[GW (G0W0@PBE)] half-Heusler ScNiBi (space group F-43m): calculated lowest direct band-gap energy E_dir = 0.810 eV
[mBJ] GeSiO4 (space group Cmmm, orthorhombic), uniaxial strain ε = +1% along [100]: calculated lowest direct band-gap energy E_dir = 4.717 eV
[GW (G0W0@PBE)] cubic TiSrO3, ε_biax = -0.5% in the (001) plane: calculated lowest direct band-gap energy E_dir = 3.588 eV; vs observed: unstrained TiSrO3 (cubic perovskite, Pm-3m): smallest direct gap = 3.75 eV
[PBE0] Ge3N4 (space group I-43d, cubic): calculated lowest direct band-gap energy E_dir = 4.202 eV
[DFT-r2SCAN] 2H-ZnSe: calculated lowest direct band-gap energy E_dir = 1.923 eV; vs observed: band gap = 2.8 eV (wurtzite, 0 K, direct)
[MS2] NaLaHfSnO6 (space group I-4): calculated lowest direct band-gap energy E_dir = 4.461 eV
[PBE0] PbSiC2 (space group P3m1, trigonal): calculated lowest direct band-gap energy E_dir = 2.294 eV
[HSE03] stannite HgCu2GeS4 (space group I-42m, tetragonal), ε_biax = +0.75% in the (001) plane: calculated lowest direct band-gap energy E_dir = 0.837 eV; vs observed: unstrained HgCu2GeS4 (high-temperature orthorhombic, Pmn21): band gap = 1.6 eV
[DFT-PBEsol] TiSi2N4 (space group Pm, monoclinic), under an applied pressure of 10 GPa: calculated lowest direct band-gap energy E_dir = 2.373 eV
[DFT (LDA)] SrK2H2Br2 (space group P4/mmm, tetragonal), under an applied pressure of 4 GPa: calculated lowest direct band-gap energy E_dir = 2.438 eV
[GW (G0W0@PBE)] HgTe (space group P3221), +2.25% biaxial strain in the (0001) plane: calculated lowest direct band-gap energy E_dir = 0.768 eV; vs observed: unstrained HgTe (F-43m): band gap = 0.0 eV (300 K)
[PBE+D3(BJ)] Sn2GeSiO8 (space group P2/m, monoclinic), ε_biax = -3% in the (001) plane: calculated lowest direct band-gap energy E_dir = 1.949 eV